Computed values

- CeAgCuGe2 (No. 119): DFT (PBE) (remark: without LO-TO splitting) highest-frequency Γ mode without LO–TO splitting 252 cm^-1
- beta-Ge3N4, Bi_Ge center, 1 in 12: DFT (PBE) (remark: doubtful: it includes the strain energy of another functional's geometry) substitution energy E_sub 4.21 eV
- SiGe (R3m), neutral Ge-on-Si antisite (next to 1 Ge and 3 Si), under +2.4% of biaxial strain in the (0001) plane ({111} on the underlying cubic axes), 32-atom cell, Si-rich: DFT-LDA formation enthalpy -0.14 eV
- InGaPAs (No. 160), (11-20) face, 6.1 Å film: HSE06 hybrid DFT calculated band-gap energy 0.88 eV